Simulation summary

Within DFT-LDA, monoclinic Na₂CN₂ in C2/m, no. 12 is found to have a computed direct gap Eg,dir of 3.198 eV.

trigonal H₂Zn₂O₃ in P3̄m1, no. 164 was studied in MS-B86bl, where its computed direct gap Eg,dir equals 1.828 eV.

C5H8N4O4 in Cc (at 2 GPa) was studied in DSH, where its computed direct gap Eg,dir equals 7.095 eV.

trigonal PbGeSeO₆ in P312, no. 149 (constrained to the PbGeTeO₆ lattice) was studied in GGA-PBEsol, where its computed direct gap Eg,dir equals 1.597 eV.

Within RS-DDH, SrTiV2O8 in P-3m1 (started as P-3) is found to have a computed direct gap Eg,dir of 4.257 eV.

Within vdW-DF-cx, orthorhombic ZnSiN2 in Pna21 (+5.4% shear strain between [100] and [010]) is found to have a computed direct gap Eg,dir of 3.591 eV.

Within HSE06 hybrid DFT, trigonal NaSrRhF₆ in P312, no. 149 is found to have a computed direct gap Eg,dir of 4.694 eV.

rhombohedral ordered In₀.₅Al₀.₅Sb in R3m, no. 160 was studied in HSE06 hybrid DFT, where its computed direct gap Eg,dir equals 0.970 eV.

Within HSE06 hybrid DFT, cubic Ba₂BiPO₆ in Fm3̄m, no. 225 is found to have a computed direct gap Eg,dir of 4.529 eV and a directional harmonic mean hole mass ⟨1/mh*⟩⁻¹ of 1.078 m₀.

Within HSEsol, monoclinic C₆H₉NO₄S in P2₁/c, no. 14 is found to have a computed direct gap Eg,dir of 4.903 eV.

Within GGA-PBEsol, hexagonal GaSeF in P6₃mc, no. 186 is found to have a computed direct gap Eg,dir of 0.329 eV.

Cs2AuBi in Cmcm (-1.5% biaxial strain in the (100) plane) was studied in HSE06 hybrid DFT, where its computed direct gap Eg,dir equals 1.391 eV, its directional harmonic mean hole mass ⟨1/mh*⟩⁻¹ equals 1.413 m₀, its E_strained − E_unstrained equals 1.880 meV atom⁻¹ and its mean in-plane stress (negative in compression) equals -0.444 GPa.